TiWC [P3m1] | PET-OMat-S (machine-learned potential) (remark: without LO-TO splitting) | maximum zone-center phonon frequency (no LO-TO splitting) 672 1/cm
In2GaPSb2 [No. 119], under uniaxial strain of -2% in the [001] direction | r²SCAN | unit-cell parameter a 4.411 Å | unit-cell parameter c 18.25 Å | calculated density 5.369 g/cm3 | avg. NN distance rNN 2.628 Å | shortest Sb–neighbor distance in the first coordination shell 2.655 Å | distance from antimony to the furthest atom in its first coordination sphere 2.787 Å